Simulation summary

rhombohedral Ba5Al4Si4H6 (No. 160) by r²SCAN+rVV10 → formation enthalpy -0.56 eV atom⁻¹